First-principles data

crystal, symmetry, theory, remark, excess enthalpy over a mechanical mixture of I4/mmm CsCO and I4/mmm RbCO [meV/atom]
CsRb3C4O4, "Amm2, no. 38", DFT (r2SCAN), doubtful: the cell and its end members may not have kept one structure, 8.260
CsRbC2O2, "Cmcm, no. 63", MACE-MPA-0 (machine-learned potential), doubtful: the cell and its end members may not have kept one structure, 8.026